Simulation summary

According to optB86b-vdW on r2SCAN geometries, Be migration by the vacancy mechanism in Ta2AlC (P63/mmc) (on Al's site, paired with a vacancy of Al) (remark: not checked against measurements; activation energies built on it missed their lab check) has a barrier to migration parallel to the (001) plane of 0.68 eV and a peak energy of the highest impurity–vacancy exchange step, measured from the most strongly bound impurity–vacancy pair of 0.59 eV. At the r2SCAN level, Ag migration by the vacancy mechanism in RuSi (Pm-3m) (on Si's site, paired with a vacancy of Si) (remark: not checked against measurements; activation energies built on it missed their lab check) shows a migration barrier in all three dimensions of 2.40 eV and a peak energy of the highest impurity–vacancy exchange step, measured from the most strongly bound impurity–vacancy pair of 2.40 eV. According to RPBE on r2SCAN geometries, migration of the gallium interstitial in Ti$_{2}$AlC (P6$_{3}$/mmc) (remark: not checked against measurements) has a barrier to migration parallel to the (001) plane of 0.09 eV, an upper-bound activation energy for migration in three dimensions of 6.96 eV and a transition-state solution energy of Ga, highest saddle, vs. elemental bulk Ga of 0.53 eV. According to optB86b-vdW on r2SCAN geometries, rhodium diffusion via vacancies in Nb (Im$\bar{3}$m) (occupying the Nb lattice site, associated with a missing Nb atom) (remark: not checked against measurements) has a migration barrier in all three dimensions of 1.55 eV, a peak energy of the highest impurity–vacancy exchange step, measured from the most strongly bound impurity–vacancy pair of 1.55 eV and an impurity–vacancy binding energy (positive if attractive) of 0.22 eV. At the RPBE level, diffusion of the pair of substitutional As and a vacancy on Si sites along the (112)[1-10] symmetric tilt grain boundary in C11b MoSi2 (remark: not checked against measurements) shows a migration barrier along [1$\bar{1}$0] of 2.08 eV, a migration barrier along [11$\bar{1}$] of 2.61 eV, a minimum migration barrier over directions, relative to the bulk value of 1.25 eV and a migration barrier in the easiest direction minus the bulk's, plus the segregation energy of -0.52 eV. At the r2SCAN level, migration of the manganese interstitial in NbC (Fm$\bar{3}$m) (remark: not checked against measurements) shows a migration barrier in all three dimensions of 1.88 eV and a transition-state solution energy of Mn, highest saddle, vs. elemental bulk Mn of 6.83 eV. At the PBEsol on r2SCAN geometries level, Ni migration by the interstitial mechanism in IrSi (Pnma) (axes b < a < c) (remark: not checked against measurements) shows a migration energy along [010] of 1.84 eV, a migration barrier in all three dimensions of 2.56 eV and a transition-state solution energy of Ni, highest saddle, vs. elemental bulk Ni of 2.54 eV. At the RPBE level, the Si vacancy on Ni/Si-terminated δ-Ni2Si(011) (unreconstructed surface, lowest-energy termination) (remark: the same calculation in r2SCAN missed its lab check on pure metals' adatoms; a lower path may exist; a lower form of the defect may exist; may depend on the cell's size; this ideal face wouldn't be stable in equilibrium) shows a migration barrier along [100] of 0.96 eV and a migration barrier across [100] of 0.87 eV.